Calculated properties

Calculations on Cd1 Pd4 Sc1 (space group F4̄3m) with DFT-PBEsol yield a near-Fermi-level density of states (DOS, window half-width ≈ 0.2 eV) of 0.403 states/eV per atom, a G_H of 60.38 GPa, a Young's modulus (Voigt–Reuss–Hill average) of 160.1 GPa, a C11 of 211.5 GPa, a C12 of 123.3 GPa and a C44 of 74.56 GPa.